Calculated properties

CH$_3$N(CH$_3$)CH$_2$CH_ad → N(CH$_3$)$_2$_ad + CH$_2$CH_ad on NiSi(010) (Ni/Si-term., b < a < c) was studied in RPBE//rev-vdW-DF2, where its energy barrier for the surface reaction from the adsorbed initial state equals 0.99 eV.
A Cl atom (bonded to 2 In of the surface) of reacted TiCl4 (split into Cl3Ti (on In and O) and Cl (on In)) on clean bixbyite In$_2$O$_3$(111) surface (coverage = 0.56/nm2) was studied in PBEsol ΔSCF on r²SCAN+rVV10 geometries (remark: not checked against measurements; other products may be lower), where its Cl 2p3/2 XPS chemical shift referenced to the Cl atom bonded to Ti in the free TiCl$_4$ molecule equals -2.46 eV.
In on Hf's site next to interstitial Li in monoclinic HfO2 (P21/c) (charge -1, spin 1/2, about C1 symmetry, nucleus: O with 4 Hf at 2.12 to 2.28 Å, 2.14 Å from the atom with the most spin) was studied in DD-PBE0 on HSE06 geometries (remark: this charge is never the stable one), where its isotropic ¹⁷O hyperfine constant A$_{iso}$ equals -0.72 MHz, its A$_{dip}$(¹⁷O) (A∥ = A$_{iso}$ + 2A_dip) equals -6.83 MHz, its nuclear quadrupole coupling constant of ¹⁷O equals -0.51 MHz and its net spin within the atom's Voronoi cell equals 0.085 electrons.
the surface reaction CHCCH(O)CHCCH(ads) + O(ads) → CHCCHCH(O)CC(ads) + OH(ads) on Rh(100) was studied in r²SCAN+rVV10//rev-vdW-DF2 (remark: not checked against measurements), where its ΔE$_{rxn}$ (species adsorbed separately) equals 0.16 eV.